DFT results

crystal; symmetry; case; theory; remark; result
LaCdIn2Al4 intermetallic; P4/mmm; [110] axis strained by +3%, remaining dimensions unchanged; HSE12s; -; density of states within about 0.2 eV of the Fermi level 0.328 states/eV per atom
gold indium antimonide Au6InSb; Pmm2; [100] axis strained by +3%, remaining dimensions unchanged; DFT-r2SCAN; doubtful: the k-mesh, or the interpolation on it, may be too coarse; density of states within about 0.2 eV of the Fermi level 0.294 states/eV per atom
cerium cobalt silicide CeCoSi2; Cmcm; -; OFR2; -; density of states within about 0.2 eV of the Fermi level 0.921 states/eV per atom
scandium disilicide; Cmcm; -; r2SCAN+rVV10; -; density of states within about 0.2 eV of the Fermi level 0.354 states/eV per atom
LaPb intermetallic; Pm-3m; -; DFT-r2SCAN; -; "density of states within about 0.2 eV of the Fermi level 1.301 states/eV per atom; mean Fermi velocity 4.132 10⁵ m/s"
NiIrCu6 intermetallic; P4/mmm; -1% (001) biaxial strain; WC; -; density of states within about 0.2 eV of the Fermi level 0.764 states/eV per atom
Cr3Sn intermetallic; Pm-3n; -; r2SCAN+rVV10; -; density of states within about 0.2 eV of the Fermi level 0.922 states/eV per atom
ScZr2Au3Al3; Amm2; on the lattice of ScZr2Cu3Al3; MVS; -; density of states within about 0.2 eV of the Fermi level 0.340 states/eV per atom